Calculated properties

1. cubic Si (Fd-3m), O_i at the core of the undissociated screw dislocation, Burgers vector 1/2⟨110⟩, line along ⟨110⟩, core structure: glide set, reconstructed with a double period, one defect per 15.4 Å of line: HSE06 on r2SCAN geometries (remark: the same calculation in r2SCAN missed its lab check; the clean core has a lower form, which was corrected for) dislocation binding energy of the defect with charge 0, positive if attractive 1.35 eV